* N on O's site with added H near the interface of amorphous HfO2 on amorphous In3GaZn2O8, 6.4 Å into the amorphous In3GaZn2O8 from interface 1: hybrid DFT (HSE06) (remark: one site in one model; not checked against measurements) binding energy (positive if bound) relative to interstitial H 6.3 Å into the amorphous In3GaZn2O8 (Fermi level at the CBM of amorphous In3GaZn2O8) 0.82 eV